formula & space group & system & functional & result \\
\hline
alpha-tantalum hemicarbide & - & (10-10) plane strained biaxially by -4.5% & DFT (LDA) & density of states within about 0.2 eV of the Fermi level 0.266 states/eV per atom \\
Ti3MoNi4 & R-3m & - & DFT (r2SCAN) & density of states within about 0.2 eV of the Fermi level 0.822 states/eV per atom \\
MnOBr & Pmmn & - & r²SCAN+rVV10 & density of states within about 0.2 eV of the Fermi level 0.327 states/eV per atom; spin polarisation near the Fermi level 100 %; largest spin moment on one atom 3.594 μB \\
Pt3Pd2Cu & P-3m1 & at p = 3 GPa & DFT (LDA) & density of states within about 0.2 eV of the Fermi level 1.445 states/eV per atom \\